Calculated properties

At the rev-vdW-DF2 level, orthorhombic FeC4O4 in Ibam (uniaxially strained by -2% along [100]) shows a direction-averaged hole mass mh (harmonic mean) of 2.426 m_0, a strain energy of 0.679 meV/atom and a longitudinal stress in uniaxial tension (+) or compression (−) of -0.508 GPa.
At the DFT (PBEsol) level, Mg2CdS2Te in Cmc21 (+4.5% biaxial strain in the (001) plane) (remark: doubtful) shows a direction-averaged hole mass mh (harmonic mean) of 1.153 m_0.
At the LAK level, AgAuSrO2 in C2/c shows a direction-averaged hole mass mh (harmonic mean) of 0.600 m_0.
According to DFT-LDA, triclinic CF5NS2 in P-1 ((100) biaxial strain, ε = -1%) (remark: doubtful) has a direction-averaged hole mass mh (harmonic mean) of 6.411 m_0.
At the DFT (PBEsol) level, orthorhombic ordered AgCl0.5I0.25Br0.25 in Aem2 (remark: doubtful) shows a direction-averaged hole mass mh (harmonic mean) of 0.546 m_0.
According to TASK, triclinic C6H12N2S4 in P-1 (2 GPa) (remark: doubtful) has a direction-averaged hole mass mh (harmonic mean) of 1.921 m_0.
At the DFT (PBEsol) level, trigonal Na2ThSb2 in P-3m1 (strained +0.75% in shear between [1-100] and [11-20]) (remark: doubtful) shows a direction-averaged hole mass mh (harmonic mean) of 0.373 m_0.
At the DFT (PBEsol) level, post-perovskite magnesium metagermanate ((001) biaxial strain, ε = -1%) shows a direction-averaged hole mass mh (harmonic mean) of 1.721 m_0, a strain energy of 2.698 meV/atom and an avg. in-plane stress (+ = tension) of -4.448 GPa.
At the DFT (PBEsol) level, Cd6S2Se3Te in Pm (-0.8% uniaxial strain along [001]) shows a direction-averaged hole mass mh (harmonic mean) of 0.171 m_0, a strain energy of 0.406 meV/atom and a longitudinal stress in uniaxial tension (+) or compression (−) of -0.469 GPa.
At the r2SCAN+D3(BJ) level, monoclinic ordered SiS0.5Se1.5 in C2/m (C2/m-ordered, unlike-pair fraction 50%) shows a direction-averaged hole mass mh (harmonic mean) of 1.448 m_0 and an energy relative to the ordered Cm structure of 0.294 meV/atom.
According to DFT (r2SCAN), rhombohedral ordered Mg0.375Hg0.625S in R3m has a direction-averaged hole mass mh (harmonic mean) of 0.376 m_0.
At the HLE17 level, monoclinic K2CP2 in C2/m (remark: doubtful) shows a direction-averaged hole mass mh (harmonic mean) of 2.304 m_0.
According to MS1, tetragonal BiGaO2S in P4mm has a direction-averaged hole mass mh (harmonic mean) of 0.732 m_0.
According to optB88-vdW, trigonal NaLi2LaBi2 in P-3m1 (remark: doubtful: the gap is so narrow that the bands may be inverted) has a direction-averaged hole mass mh (harmonic mean) of 0.260 m_0.
According to r2SCAN+rVV10, monoclinic C2I4O2Pt2 in C2/c (6 GPa) has a direction-averaged hole mass mh (harmonic mean) of 1.369 m_0.
At the DFT (r2SCAN) level, rhombohedral Rb2KAg3Bi2 in R-3m shows a direction-averaged hole mass mh (harmonic mean) of 0.840 m_0.